Calculated properties

DFT-HSE06 gives cadmium substituting for manganese in manganese monotelluride (MnTe) (space group P-3m1, #164) (sublattice concentration 1/18) a net spin moment of the cell of 5 μB and a largest spin moment on one atom of 4.407 μB.

PBEsol+D3(BJ) gives the HgZnSeTe (11-20) surface (space group P3m1, #156) (6.5 Å thick film) (remark: doubtful: it includes the strain energy of another functional's geometry) a surface energy of 0.5 J/m².

DFT-PBEsol gives Au substituting for Co (site 2 of 2) in Co3NiSi8 (space group Cmmm) (1 in 6) a density of states within about 0.4 eV of the Fermi level of 0.204 states/eV per atom.

DFT-r2SCAN gives the Al3AsSb2 (010) surface (space group Imm2, #44) (6.4 Å thick film) an ionization potential of 5.4 eV.

rev-vdW-DF2 gives a neutral S vacancy (next to 1 Mo and 2 W) in NbW2MoS8 (space group Pmm2) (24-atom cell) a density of states within about 0.4 eV of the Fermi level of 0.284 states/eV per atom.

optB88-vdW gives LiZrTa (space group P63/mmc, #194) (remark: doubtful: it includes the strain energy of another functional's geometry) a formation energy of 0.3 eV per atom.

PET-OMat-S (machine-learned potential) gives Fe6CoPtPd2Ni2 (space group Cm, #8) a transverse speed of sound in a polycrystal of 2.690 km/s and an elastic Debye temperature of 384.3 K.

DFT-PBEsol predicts that the ordered GaP0.4As0.6 (11-20) surface (space group R3m, #160) (3.9 Å thick film) has a surface energy of 0.6 J/m².

SCAN predicts that Be4TeO7 (space group F-43m, #216) has a calculated widest gap near the Fermi level of 2.391 eV and a calculated gap between filled and empty levels of 2.042 eV.

DFT-PBEsol gives Si2GeS6 (space group C2, #5) a volume of 22 Å³ per atom.

PET-OMat-S (machine-learned potential) predicts that a neutral selenium vacancy in SnCdSeTe (space group R3m, #160) (28-atom cell, chemical potentials of the pure elements) has a formation energy of 2.0 eV.

MACE-MPA-0 (machine-learned potential) predicts that silver substituting for platinum in Na2Pt (space group Cmcm, #63) (biaxial ε∥ = +1.5% on (10-10), doping level 1/8) has a substitution energy of -0.4 eV.

DFT-PBEsol gives the (0001) surface of Cu3Sn (space group P63/mmc) (4.2 Å film) a mean distance to the nearest neighbour of 2.581 Å, a distance between the film's outermost nuclei of 2.467 Å and a shortest distance between two atoms of 2.522 Å.

DFT-PBE predicts that the (010) surface of zuktamrurite (iron diphosphide) (11.3 Å thick film) (remark: doubtful) has a surface energy of 1.7 J/m².

DFT-r2SCAN predicts that Li8SeS3O16 (space group P1) has a volume of 12 Å³ per atom.

r2SCAN+D3(BJ)-ATM gives a 2D slab of ordered Ge0.5Si0.5P (space group Cm, #8) (N = 2 layers) (remark: doubtful) an ionization potential of 5.5 eV.

optB88-vdW predicts that Cl substituting for S (next to 3 Mo) in WMoS2Se2 (space group P3m1) (under -1.5% of biaxial strain in the (0001) plane, 1 in 8) (remark: doubtful) has a net spin moment of the cell of 0.070 μB and a largest spin moment on one atom of 0.021 μB.

PBE+U predicts that TiSnSi2O8 (space group P3m1, #156) has a volume of 22 Å³ per atom.

DFT-PBEsol predicts that a 2D slab of NbCoTe2 has a calculated gap between filled and empty levels of 0.000 eV.

DFT (LDA) predicts that Sn2Ge6Se7S (space group Cm, #8) has a mean electron effective mass of 0.22 electron masses.

DFT-PBE predicts that a neutral sulfur vacancy (next to 3 Ga) in a sheet of ordered In0.5Ga0.5S (36-atom simulation cell) has a height between the outermost atoms of 5.165 Å, a mean outward shift of the defect site's first shell of neighbours of -0.191 Å and a largest shift of a host atom of 0.218 Å.

DFT-PBE gives a neutral hydrogen interstitial defect in lanthanum hexaboride (LaB6) (space group Pm-3m, #221) (28-atom simulation cell) a density of states within about 0.4 eV of the Fermi level of 0.126 states/eV per atom.

DFT-PBE predicts that Li2AgCu2Cl5 (space group C2/m) (remark: doubtful: the cell and its end members may not have kept one structure) has an energy of mixing from Ag3Cu2Cl5 and Li3Cu2Cl5 in the C2/m structure of 10.24 meV/atom.

HSE06@PBE predicts that brucite (H2MgO2) has a calculated band gap of 6.4 eV.